Within Boltzmann transport with scattering in proportion to the density of states (r2SCAN's bands fitted to HSE06's, with spin-orbit coupling), Sb4Te3Se3 [R3m] (temperature: 600, bands: hse06, doping: 20) is found to have a thermopower at 600 K for electron doping of 10²⁰ cm⁻³ in the DOS scattering model of -36 μV K⁻¹ and a Seebeck coefficient at 600 K and a hole concentration of 10²⁰ cm⁻³ (scattering rate proportional to the DOS) of 53 μV K⁻¹.

Within Boltzmann transport with scattering in proportion to the density of states (r2SCAN's bands fitted to HSE06's, with spin-orbit coupling), monoclinic ZrTeS [P2_1/m, no. 11] (temperature: 600, bands: hse06, doping: 20) is found to have a thermopower at 600 K for electron doping of 10²⁰ cm⁻³ in the DOS scattering model of -13 μV K⁻¹ and a Seebeck coefficient at 600 K and a hole concentration of 10²⁰ cm⁻³ (scattering rate proportional to the DOS) of 55 μV K⁻¹.